At the r2SCAN level, Ag₂AsSbSr [P4/nmm] shows a formation energy of -0.49 eV/atom. At the PET-MAD-S 1.6 (machine-learned potential) level, CaIr₂Sn₂ [P4/nmm] shows a C44 of 18.40 GPa, a ν_VRH of 0.398, a vL (polycrystal) of 3.846 km/s, a transverse sound velocity vt of the polycrystalline aggregate of 1.582 km/s and a ΘD (elastic) of 192.0 K. At the BEEF-vdW level, the (100) surface of Ti2CoIn [C2/m] (12.3 Å film) (remark: doubtful: it includes the strain energy of another functional's geometry) shows a surface energy γ of 1.72 J m-2. At the BLYP level, Ir2BiSbSe2 [P21] shows an effective mass of electrons of 0.27 m₀. At the r2SCAN+rVV10 level, Mg₂RhSi [P6₃/mmc] shows a mean density of states in a window of roughly ±0.2 eV centred on EF of 0.208 states/eV per atom. According to PET-OMat-S+D3(BJ) (machine-learned potential), GaBAs2 [P3m1] has a V/N of 18.1 Å^3/atom. At the HSE06 level, the point defect Ge_{Al} in AlAsGa₂Se₃ [Cm] (1/6 substitution) (remark: doubtful) shows a substitution energy E_sub of 2.64 eV. According to optB88-vdW, Ti substituting for Zr in ZrTe3 [P21/m] (1 in 8) has a mean density of states in a window of roughly ±0.4 eV centred on EF of 0.309 states/eV per atom. According to vdW-DF-C09, the point defect Ba_{Sr} in IrSrZn₂ [R3m] (1/8 substitution) (remark: doubtful: it includes the strain energy of another functional's geometry) has a substitution energy E_sub of 0.07 eV. According to BEEF-vdW, the neutral point defect V_{Al} (4-fold site) in Al₄CoIr₂La [R3̄m] (32-site supercell) has a mean density of states in a window of roughly ±0.4 eV centred on EF of 0.550 states/eV per atom. At the PBEsol level, Al₃Ni₂ [I4/mmm] shows a V/N of 12.5 Å^3/atom. According to HSE06, the neutral point defect Nᵢ in Ag₆AlMg [P6̄m2] (24-atom supercell, referenced to the pure elements) (remark: doubtful: it includes the strain energy of another functional's geometry) has a defect formation energy of 1.57 eV.